| Crystal | Symmetry | System | Method | Remark | Result |
|---|---|---|---|---|---|
| TaCuZn2 | - | slab cut parallel to the (110) plane, about 8 Å thick, with Co for the outermost Cu | PBEsol | - | N(E) within ~0.2 eV of E_F 0.757 states/eV per atom; spin polarisation of the electronic states near the Fermi level -33.82 %; maximum local spin moment 1.230 μB |
| Mg6Sn5Bi | Immm | (001) surface, 14.5 Å film | r2SCAN | doubtful: the cells may differ in a second way, such as a distortion that only some of them made, so their differences needn't come from the stated change | N(E) within ~0.2 eV of E_F 0.394 states/eV per atom |